Calculated properties

When Ta<sub>8</sub>Pt(001) (Fmmm, #69) (film thickness 20.5 Å) is calculated with HSE03 (remark: doubtful: it includes the strain energy of another functional's geometry), the surface energy is 3.0 J/m2.
When Mn<sub>6</sub>Co<sub>2</sub>Al<sub>7</sub>Ge (Amm2, #38) (dopants close together) is calculated with r²SCAN, the shortest distance between the two Ge atoms is 2.748 Å.
We ran PBEsol+D3 on tin on the gallium site in CaGaAlS<sub>4</sub> (C2/c, #15) (substitution level 1/6) and found that its net spin moment of the cell is 0.933 μB and its largest spin moment on one atom is 0.147 μB.
We ran r²SCAN on strontium on the lanthanum site in Ba<sub>2</sub>LaTaO<sub>6</sub> (R-3, #148) (substitution level 1/4) and found that its substitution energy is 4.0 eV.
We ran PBEsol on Ag<sub>2</sub>CdSiS<sub>4</sub>(100) (I-42m, #121) (film thickness 13.8 Å) and found that its electron affinity is 5.2 eV.
We ran AM05 on CaMg<sub>2</sub>PBi(11-20) (P3m1, #156) (film thickness 4.5 Å) (remark: doubtful: it includes the strain energy of another functional's geometry) and found that its surface energy is 0.6 J/m2.
When the (11-20) surface of RbCrVCl6 (P312) (12.4 Å film) is calculated with LDA, the ionization energy is 4.9 eV.
We ran HSE06 on ordered Mg<sub>0.5</sub>Hg<sub>0.5</sub>O (C2/c, #15) and found that its shortest distance between two atoms is 1.991 Å.
We ran HSE06 on TlFeBr<sub>3</sub>(001) (Pnma, #62) (film thickness 15.1 Å) and found that its net magnetic moment is 0.8 μB/atom.
We ran SOGGA on a (010) film of Sc3Sb2Te (about 12 Å thick ({110} on the underlying cubic axes), with Nb for the outermost Sb) and found that its work function is 3.6 eV.
We ran optB88-vdW on zirconium on the strontium site in ordered Ba<sub>0.5</sub>Sr<sub>0.125</sub>Ca<sub>0.375</sub> (P4/mmm, #123) (substitution level 1/4) and found that its substitution energy is 2.0 eV.
When bromine on the sulfur site (next to 2 Cu and 2 Ge) in Cu<sub>2</sub>GeS<sub>3</sub> (Imm2, #44) (substitution level 1/15) is calculated with MACE-MPA-0 (machine-learned potential), the substitution energy is 0.6 eV.
We ran BEEF-vdW on antimony on the titanium site in 211 MAX phase Ti<sub>2</sub>AlC (substitution level 1/16) and found that its density of states within about 0.4 eV of the Fermi level is 0.423 states/eV per atom.
When a neutral magnesium-on-platinum antisite in Mg<sub>2</sub>Pt<sub>6</sub>B (Fm-3m, #225) (36-atom supercell, referenced to the pure elements) is calculated with HSE06 (remark: doubtful: it includes the strain energy of another functional's geometry), the formation energy is -1.0 eV.
We ran EAM (force field) on the (11-20) surface of Co2Al5 (R-3m) (4.1 Å film) and found that its surface energy is 1.4 J/m2.
When CaMgAl(10-10) (P-62m, #189) (film thickness 20.3 Å) is calculated with PBEsol, the work function is 3.1 eV.
We ran LDA on a neutral gallium-on-phosphorus antisite (site 3 of 6) in ordered In<sub>0.5</sub>Ga<sub>0.5</sub>P<sub>0.75</sub>As<sub>0.25</sub> (Pm, #6) (simulation box of 32 atoms) (remark: doubtful) and found that its net spin moment of the cell is 0.003 μB.
When Sr<sub>2</sub>Rh<sub>5</sub>Ge<sub>4</sub> (Fmmm, #69) is calculated with vdW-DF3-opt1, the density of states within about 0.4 eV of the Fermi level is 0.400 states/eV per atom.
We ran LDA on Y<sub>2</sub>Pt<sub>3</sub>AuAl<sub>4</sub> (P-4m2, #115) and found that its density of states within about 0.4 eV of the Fermi level is 0.585 states/eV per atom.
We ran HSE06 on Sr<sub>2</sub>ScZrO<sub>6</sub>(010) (P2<sub>1</sub>/c, #14) (film thickness 8.7 Å) and found that its theoretical band gap is 0.0 eV.
We ran PBEsol on Fe<sub>2</sub>Co<sub>2</sub>Ni(100) (I4mm, #107) (film thickness 3.7 Å) and found that its net magnetic moment is 2.0 μB/atom.
We ran BEEF-vdW on a (101) film of Ta4PtNi (about 8 Å thick) and found that its work function is 4.6 eV.
When Sc<sub>2</sub>Te<sub>3</sub>(001) (Fddd, #70) (film thickness 18.2 Å) is calculated with PET-OMAD-S (machine-learned potential), the surface energy is 0.4 J/m2.
We ran DD-r²SCANH on MgCdSe2 (P-4m2) and found that its theoretical widest gap near the Fermi level is 3.135 eV and its theoretical gap between filled and empty levels is 3.135 eV.
When alpha-Mg<sub>2</sub>C<sub>3</sub> is calculated with HSE06, the theoretical widest gap near the Fermi level is 2.441 eV and the theoretical gap between filled and empty levels is 2.441 eV.
When a neutral tin-on-magnesium antisite (next to 3 Mg, 1 Sn and 12 Zn) in Mg<sub>3</sub>Zn<sub>8</sub>Sn (P3m1, #156) (simulation box of 36 atoms) is calculated with PBEsol, the density of states within about 0.4 eV of the Fermi level is 0.298 states/eV per atom.
When FeGeOS(010) (P2<sub>1</sub>2<sub>1</sub>2<sub>1</sub>, #19) (film thickness 7.2 Å) is calculated with r²SCAN (remark: doubtful: it includes the strain energy of another functional's geometry), the surface energy is 0.4 J/m2.
When Se substituting for Te in CsRbHgTe (F-43m) (1 in 8) is calculated with PBEsol, the theoretical widest gap near the Fermi level is 1.779 eV and the theoretical gap between filled and empty levels is 1.779 eV.
We ran PET-MAD-S 1.6 (machine-learned potential) on the (100) surface of Ba2O (P4/nmm) (12.6 Å film) and found that its surface energy is 0.3 J/m2.
When a (001) film of ordered Mg<sub>0.2</sub>Cd<sub>0.8</sub>O (roughly 9 Å in thickness, outermost Cd sites occupied by Zn) is calculated with r²SCAN, the ionization energy is 5.8 eV.
When TlCoBiCl<sub>6</sub>(11-20) (P312, #149) (film thickness 6.7 Å) is calculated with HISS, the largest spin moment on one atom is 2.679 μB.
When Ca2Al3Ga5 (C222) is calculated with HSE06 (remark: doubtful: it includes the strain energy of another functional's geometry), the energy of mixing from CaAl4 and CaGa4 in the I4/mmm structure is -48.38 meV/atom.